First-principles data

compound; space group; method; real part of the relative permittivity at 633 nm; absorptive part ε2 of the complex permittivity for 633 nm light
La2MgRh5B2; P4/mbm; r2SCAN; 3.0; 16
HfNiAl3; Pnma; r2SCAN; 3.1; 22
NiPtGa4; P4/mmm; r2SCAN; -9.5; 7.1
BaCaPt10; Pmmm; r2SCAN; -7.7; 22
Ca2CuP; Amm2; r2SCAN; 4.8; 16
Ba2CaLa; P4mm; r2SCAN; -5.4; 11
Y3Ni7As4; C2/m; r2SCAN; 5.1; 17
Cu6Zn8Ga; R-3; r2SCAN; -12; 15
SrCuZnGa; R3m; r2SCAN; -4.6; 7.2
CuSc5Se4; I4/m; r2SCAN; -0.48; 9.1
La2NiPt3In2; P3m1; r2SCAN; -2.0; 12
VWN; P4/nmm; r2SCAN; 12; 24
CaPd4P2; Cmmm; r2SCAN; -4.1; 15
RhIrB; P21/m; r2SCAN; -7.4; 22
LaAu2Sn; Fm-3m; r2SCAN; -10; 10
ZrNbAg; P4/nmm; r2SCAN; 3.9; 27
Y2NiSn3; Cm; r2SCAN; 1.1; 22
LaMgAu2Al2; P-3m1; r2SCAN; -0.93; 13
Sc4Ni2RuGa; R-3m; r2SCAN; 3.8; 10
Ca4Bi2Sb; I-42d; r2SCAN+rVV10; 10; 1.0
ScNiRhIn; F-43m; r2SCAN; 1.3; 14
Zr3PdPt2ZnGa2; Amm2; r2SCAN; 9.6; 29
Y2Ni3PtGa4; P-4m2; r2SCAN; -5.0; 13
TbRuB2; Pnma; r2SCAN; 7.8; 24
La6BiP2S3; C2/m; r2SCAN+rVV10; 6.0; 2.9
HfCu2; P6/mmm; r2SCAN; -13; 26
SrRuZnGa2; P4/mmm; r2SCAN; 13; 8.7
Zr2Rh3In2; R-3m; r2SCAN; 4.1; 20
Ni9SnSi2; P4/mmm; r2SCAN; -15; 27
CuAu5Al; Cmcm; r2SCAN; -11; 16
Ba2PdZnAl6; R-3m; r2SCAN; 5.8; 24
Ca3Cu2Al9; Immm; r2SCAN; -4.2; 26